Computed values

formula	system	theory	remark	¹⁷O quadrupolar coupling constant C_Q [MHz]	electric field gradient asymmetry parameter
am-InGaZnO4	O atom (bonded to 3 Ga; 3.95 Å from the defect) at an O vacancy holding one H (charge +1; as H on metal; the missing O was bonded to 1 In and 2 Zn; nearest metals Zn at 2.0 Å, In at 2.1 Å, Zn at 2.3 Å, Ga at 2.8 Å and Ga at 3.0 Å)	r2SCAN	such values missed their lab check; a learned potential made the glass	5.26	0.28